Crystal, Case, Functional, Remark, Result
glassy hafnium niobium oxide (Nb/(Hf+Nb) = 0.3), -, r2SCAN+rVV10, a learned potential made the glass; this method failed its lab check; its conductivities tend to be low, κ_AF at 100 K 0.383 W/(m K); κ_AF at 150 K 0.535 W/(m K); κ_AF at 200 K 0.651 W/(m K); κ_AF at 250 K 0.738 W/(m K); κ_AF at 400 K 0.881 W/(m K); κ_AF at 500 K 0.926 W/(m K)
"melt-quenched amorphous W-Ni-Nb-Mo (14 at.% Ni, 13 at.% Nb and 11 at.% Mo, balance W)", -, r²SCAN, a learned potential made the glass; some cells are partly ordered; not converged, thermoelectric power at 300 K 3.5 μV K⁻¹
glassy Al2MgO4, point defect Cu_i, HSE, this method failed its lab check; a learned potential made the glass, σ of ε(+2/+1) − E_VBM over sites 0.39 eV; σ of ε(+1/0) − E_VBM over sites 0.41 eV; σ of ε(0/-1) − E_VBM over sites 0.40 eV; σ of ε(+1/-1) − E_VBM over sites 0.37 eV
"glassy Ge-S-Sb (32 at.% S and 27 at.% Sb, balance Ge)", -, r2SCAN+rVV10, a learned potential made the glass, gravimetric density 4.671 g/cm^3; Young's modulus 38.604 GPa; mean coordination number (MCN) 3.173; average nearest-neighbor bond length 2.531 Å; formation energy -0.033 eV atom⁻¹
glassy silicon phosphorus aluminum oxide (Si0.79P0.15Al0.06O2.045), -, r2SCAN+rVV10, a learned potential made the glass; the cells have voids; this method failed its lab check; its conductivities tend to be low, κ_AF at 600 K 1.09 W/(m K)
glassy aluminum titanium oxide (Ti/(Al+Ti) = 0.4), -, r2SCAN+rVV10, a learned potential made the glass; this method failed its lab check; its conductivities tend to be low, κ_AF at 300 K 1.38 W/(m K); thermal diffusivity at 300 K 0.533 mm²/s
glassy zirconium aluminum oxide (Al/(Zr+Al) = 0.42), -, r2SCAN+rVV10, a learned potential made the glass; this method failed its lab check; its conductivities tend to be low, κ_AF at 100 K 0.464 W/(m K); κ_AF at 150 K 0.685 W/(m K); κ_AF at 200 K 0.849 W/(m K); κ_AF at 250 K 0.968 W/(m K); κ_AF at 400 K 1.16 W/(m K); κ_AF at 500 K 1.22 W/(m K)
glassy Al2HfO5, "point defect Ca_i, mean over sites, Fermi level at the valence band's top, against fcc Ca", r²SCAN, the same calculation in HSE06 failed its lab check; a learned potential made the glass, formation energy of the +2 charge state -6.52 eV; formation energy of the +1 charge state -2.59 eV; formation energy of the 0 charge state 1.36 eV
"glassy zirconium lanthanum aluminum hafnium oxide (La/(Zr+La+Al+Hf) = 0.22, Al/(Zr+La+Al+Hf) = 0.2, Hf/(Zr+La+Al+Hf) = 0.14)", -, r2SCAN+rVV10, a learned potential made the glass; this method failed its lab check; its conductivities tend to be low, κ_AF at 100 K 0.414 W/(m K); κ_AF at 150 K 0.584 W/(m K); κ_AF at 200 K 0.709 W/(m K); κ_AF at 250 K 0.798 W/(m K); κ_AF at 400 K 0.938 W/(m K); κ_AF at 500 K 0.980 W/(m K)
"glassy Se-S-As (29 at.% S and 13 at.% As, balance Se)", -, r2SCAN+rVV10, a learned potential made the glass, optical dielectric constant 6.54; ε_s 8.68
"glassy Te-Se-As (38 at.% Se and 12 at.% As, balance Te)", -, r2SCAN+rVV10, a learned potential made the glass; its conductivities tend to be high, Cahill-Pohl minimum thermal conductivity at 300 K 0.23 W/(m K); Cahill-Pohl minimum thermal conductivity at high temperature 0.24 W/(m K); longitudinal sound speed c_L 2.13 km s⁻¹; transverse sound velocity 1.11 km s⁻¹
glassy IZO (In:Zn = 56:44), -, r2SCAN+rVV10, a learned potential made the glass; this method failed its lab check; its conductivities tend to be low, κ_AF at 600 K 0.872 W/(m K)
glassy Y2O3, "point defect C_Y, mean over sites", HSE, this method failed its lab check; a learned potential made the glass, (+1/0) charge transition level above the VBM 4.48 eV; (+1/0) charge transition level below the CBM 0.68 eV; (0/-1) charge transition level above the VBM 2.36 eV; (0/-1) charge transition level below the CBM 2.80 eV; (+1/-1) charge transition level above the VBM 3.42 eV; (+1/-1) charge transition level below the CBM 1.74 eV
amorphous Ga89Sn11 oxide, -, r2SCAN+rVV10, a learned potential made the glass, gravimetric density 5.476 g/cm^3; Young's modulus 119.509 GPa; mean number of nearest neighbours around a cation 4.788; average nearest-neighbor bond length 1.916 Å; formation energy -1.975 eV atom⁻¹
"melt-quenched amorphous W-P (24 at.% P, balance W)", -, r²SCAN, a learned potential made the glass; this method failed its lab check, total thermal conductivity at 300 K 4.71 W/(m K); 300 K electronic heat conductivity λ_e 4.19 W/(m K); lattice thermal conductivity κ_L at 300 K 0.52 W/(m K)
amorphous Hf48Zr31Al21 oxynitride with 7% N, -, r2SCAN+rVV10, a learned potential made the glass; this method failed its lab check; its conductivities tend to be low, κ_AF at 600 K 1.06 W/(m K)
"glassy S-Ge-In-Se (22 at.% Ge, 14 at.% In and 6 at.% Se, balance S)", -, r2SCAN+rVV10, a learned potential made the glass, specific mass 3.52 g/cm^3
amorphous Sn53Zn30In17 oxide, -, r2SCAN+rVV10, a learned potential made the glass, harmonic lattice specific heat C_V at 500 K 0.459 kJ/(kg K); harmonic lattice specific heat C_V at 600 K 0.474 kJ/(kg K)
"glassy Se-As-Ge (35 at.% As and 23 at.% Ge, balance Se)", -, r2SCAN+rVV10, a learned potential made the glass; this method failed its lab check; its conductivities tend to be low, κ_AF at 300 K 0.157 W/(m K); thermal diffusivity at 300 K 0.115 mm²/s
"glassy Te-Si (48 at.% Si, balance Te)", -, r2SCAN+rVV10, a learned potential made the glass; this method failed its lab check; its conductivities tend to be low, κ_AF at 300 K 0.142 W/(m K); thermal diffusivity at 300 K 0.123 mm²/s
"glassy SiMgON (34.2 at.% Si, 9.6 at.% Mg, 12.4 at.% O and 43.8 at.% N)", -, r2SCAN+rVV10, a learned potential made the glass, harmonic lattice specific heat C_V at 500 K 0.981 kJ/(kg K); harmonic lattice specific heat C_V at 600 K 1.05 kJ/(kg K)
glassy zinc germanium tungsten oxide (Zn0.77Ge0.13W0.1O1.33), -, r2SCAN+rVV10, a learned potential made the glass, Cahill-Pohl minimum thermal conductivity at 300 K 0.87 W/(m K); Cahill-Pohl minimum thermal conductivity at high temperature 0.97 W/(m K); longitudinal sound speed c_L 4.70 km s⁻¹; transverse sound velocity 2.29 km s⁻¹
"glassy lanthanum zirconium tantalum oxide (Zr/(La+Zr+Ta) = 0.4, Ta/(La+Zr+Ta) = 0.07)", -, r2SCAN+rVV10, a learned potential made the glass, optical dielectric constant 4.38; ε_s 25.6
amorphous La2O3, "Co on La's site, mean over sites", HSE, this method missed its lab check; a learned potential made the glass; only 1 of 6 sites gave a value, vertical trap level above the valence band edge for q = 0 → +1 -0.24 eV; E_c − E_vert(0→+1) 4.90 eV